monoclinic ordered Zr0.25Ti0.75Si [Pm] by LDA -> density of electronic states g(E) within roughly 0.4 eV on either side of the Fermi level 0.413 states/eV per atom
cubic Cs3Sb [Fm-3m] by HSE06+D3(BJ) -> theoretical band gap 1.2 eV [experiment: band gap = 1.6 eV (DO3)]
CuGaSSe [Cc], (010) surface, 15.4 Å film by PBE -> theoretical band gap 1.0 eV [experiment: bulk CuGaSSe (I-42d): optical gap = 1.92 eV (absorption)]
spinel CuTi2S4 [Fd-3m], As substituting for S, 6.25% As by PBEsol (remark: doubtful) -> density of electronic states g(E) within roughly 0.4 eV on either side of the Fermi level 0.421 states/eV per atom
cubic In4AsN3 [Pm-3m] by vdW-DF-C09 (remark: doubtful: it includes the strain energy of another functional's geometry) -> E_f 0.3 eV atom⁻¹
BiSbSeSTe, atomically thin sheet by r2SCAN -> ionization energy 6.0 eV
spinel Ti2LiO4 [Fd-3m] by SCAN -> density of electronic states g(E) within roughly 0.4 eV on either side of the Fermi level 0.338 states/eV per atom
Au, (001) surface slab, t ≈ 10 Å, outermost Au atoms replaced with Pt by r2SCAN -> work function Φ 5.8 eV